- hexagonal RbZnP (P63/mmc): r²SCANh calculated smallest direct gap 1.595 eV
- monoclinic AlNbO4 (C2/m), -1.5% uniaxial strain along [010]: DFT-PBEsol static dielectric constant 12 [observed: unstrained AlNbO4 (C2/m): static permittivity 12 (ceramic, microwave frequency)]